Computed values

Task: estimate the EAM (force field) result for CoNi<sub>5</sub> in P-62m.
Answer: softest optical mode frequency at q = 0 (negative if unstable) 136.4 1/cm

Task: estimate the DFT-PBEsol result for palladium dioxide (PdO<sub>2</sub>) in Pa-3.
Answer: softest optical mode frequency at q = 0 (negative if unstable) 108.4 1/cm